formula & space group & theory & computed energy band gap [eV] \\
\hline
tetragonal Ba3Zr2SnO9 & P4/mmm, No. 123 & HSE06 & 3.75 \\